DFT results

r2SCAN+U gives LiCuZnMn3O8 (space group P213) a net magnetic moment μ of 0.64 μ_B/atom.